Computed values

PET-OMat-S (machine-learned potential) gives monoclinic Hf₂TiMoC₄ (C2/m) a formation energy per atom of -0.73 eV atom⁻¹.